Task: estimate the r2SCAN+rVV10 result for Ni2MnS6 in C2/m.
Answer: magnetic moment 0.00 μB per atom

Task: estimate the r2SCAN result for UFeGa$_5$ in P4/mmm.
Answer: magnetic moment 0.00 μB per atom

Q: What does r2SCAN give for K$_2$IrS$_2$ in Immm?
A: The magnetic moment is 0.00 μB per atom.

Task: estimate the r2SCAN result for Ca5Co2N6 in C2/c.
Answer: magnetic moment 0.00 μB per atom

Q: What does r2SCAN+rVV10 give for YScI$_4$ in P2/m?
A: The magnetic moment is 0.00 μB per atom.

Task: estimate the r2SCAN result for VNi$_6$Cu in P$\bar{6}$m2.
Answer: magnetic moment 0.00 μB per atom

Q: What does r2SCAN+rVV10 give for Tl$_3$Pu$_2$SnTe$_6$ in C2/m?
A: The magnetic moment is 0.00 μB per atom.

Task: estimate the r2SCAN+rVV10 result for cobalt ditelluride (CoTe$_2$) in P6$_3$mc.
Answer: magnetic moment 0.00 μB per atom